Computed values

r2SCAN+rVV10 with HSE06 band edges gives Ni(111)/WO3(010) (monoclinic tungsten trioxide type) an electron barrier of -0.0116 eV. r2SCAN with HSE06 band edges predicts that Pt on InAs(110) (remark: this method failed a lab check: a barrier's change between two contacts on one III–V crystal; this method failed a lab check: a barrier's change between two nitrides or other such compounds on Si or Ge) has an electron barrier of -0.344 eV and a hole barrier of 0.593 eV. r2SCAN+rVV10 with HSE06 band edges predicts that a hexagonal ZrTe(11-20)/monoclinic ZnSiO3(110) stack, lattice match 2 (remark: this method failed a lab check: a barrier's change between two metals on one substrate) has an electron barrier of 0.505 eV and a hole barrier of 5.04 eV. r2SCAN+rVV10 with HSE06 band edges predicts that P213 PtAl(100) on P42/nmc ZrO2(100), fit 2 (remark: this method failed a lab check: a barrier's change between two metals on one substrate) has an electron barrier of 1.74 eV and a hole barrier of 3.95 eV. r2SCAN+rVV10 with HSE06 band edges gives a trigonal IrGe4(0001)/orthorhombic BaSiO3(001) stack (remark: this method failed a lab check: a barrier's change between two metals on one substrate) an electron barrier of 2.21 eV and a hole barrier of 4.25 eV. r2SCAN+rVV10 with HSE06 band edges predicts that a hexagonal La(0001)/rhombohedral MoS2(0001) stack (remark: this method failed a lab check: a barrier's change between two metals on one substrate) has an electron barrier of 0.479 eV and a hole barrier of 0.932 eV. r2SCAN+rVV10 with HSE06 band edges predicts that a cubic Ti3AlN(110)/cubic Ca2Nb2O7(110) stack (remark: this method failed a lab check: a barrier's change between two metals on one substrate) has an electron barrier of 0.463 eV and a hole barrier of 2.46 eV. r2SCAN+rVV10 with HSE06 band edges gives Pm-3m YAg(100) on Cmc21 Gd3GaO6(110) (remark: this method failed a lab check: a barrier's change between two metals on one substrate; 4f levels left out) an electron barrier of 1.12 eV and a hole barrier of 4.21 eV. r2SCAN with HSE06 band edges gives PdSi on GaSb(001) (remark: this method failed a lab check: a barrier's change between two contacts on one III–V crystal; this method failed a lab check: a barrier's change between two nitrides or other such compounds on Si or Ge) an electron barrier of 0.518 eV and a hole barrier of 0.0193 eV. r2SCAN+rVV10 with HSE06 band edges predicts that a cubic Ti3AlN(111)/rhombohedral MgPdF6(0001) stack (remark: this method failed a lab check: a barrier's change between two metals on one substrate) has an electron barrier of 0.738 eV and a hole barrier of 3.50 eV. r2SCAN+rVV10 with HSE06 band edges predicts that a cubic Cu(100)/cubic ZnSe(100) stack (remark: this method failed a lab check: a barrier's change between two metals on one substrate) has an electron barrier of 1.45 eV and a hole barrier of 0.895 eV. In experiments on Cu on ZnSe, the Schottky barrier for electrons is 1.1 eV (300 K, n-type, highest reported value). r2SCAN+rVV10 with HSE06 band edges gives a rhombohedral Ti5Al2C3(0001)/monoclinic HfSe3(001) stack (remark: this method failed a lab check: a barrier's change between two metals on one substrate) an electron barrier of -0.0332 eV and a hole barrier of 0.860 eV.